Simulation summary

Na2ZnSn2S6 in Fdd2 by r2SCAN+rVV10 -> electron mass parallel to the a-axis 0.23 mₑ, me*[001] 0.35 mₑ, electron effective mass along the b axis 0.49 mₑ
TlBa2BiO6 in C2/m by r2SCAN -> electron effective mass along the b axis 0.48 mₑ, electron mass 7° off the ab-plane normal 0.50 mₑ, electron effective mass me* at 7° from a 0.67 mₑ
K2MoO2(PO4) in Fmm2 by r2SCAN+U -> electron mass parallel to the a-axis 4.9 mₑ, electron effective mass along the b axis 8.7 mₑ, me*[001] 21 mₑ
Rb2Ca2NpO6 in No. 12 by r2SCAN -> electron effective mass me* at 2° from a 14 mₑ, electron effective mass along the b axis 18 mₑ, electron mass 2° off the ab-plane normal 48 mₑ
BaPr2In2O7 in No. 136 by r2SCAN -> me* (∥ ab) 0.35 mₑ, me*[001] 0.50 mₑ
Na2CuH3 in No. 64 by r2SCAN -> me*[001] 0.54 mₑ, electron mass parallel to the a-axis 0.63 mₑ, electron effective mass along the b axis 2.2 mₑ
C14H12CoF2O6 in P21/c by r2SCAN+rVV10 -> electron effective mass along the b axis 7.0 mₑ, me*[001] 14 mₑ
RbNa2Cu3P2 in No. 166 by r2SCAN -> me* (∥ ab) 0.19 mₑ, me*[001] 1.0 mₑ
ZnV2Cl6 in No. 12 by r2SCAN+U+rVV10 -> electron effective mass along the b axis 0.52 mₑ, electron effective mass me* at 5° from a 0.75 mₑ, electron mass 5° off the ab-plane normal 0.78 mₑ
Cs3RbZn2Ge2 in No. 6 by r2SCAN -> me* (14° from [001]) 0.64 mₑ, electron effective mass along the b axis 0.66 mₑ, effective mass of conduction electrons along a direction inclined 14° to the reciprocal lattice vector a* 0.75 mₑ
Ca2GeI6 in No. 162 by r2SCAN+rVV10 -> me* (∥ ab) 1.2 mₑ, me*[001] 0.73 mₑ
zinc fluoroborate (Zn(BF4)2) in No. 12 by r2SCAN+rVV10 -> me* (13° from [001]) 0.69 mₑ, effective mass of conduction electrons along a direction inclined 13° to the reciprocal lattice vector a* 0.82 mₑ, electron effective mass along the b axis 1.0 mₑ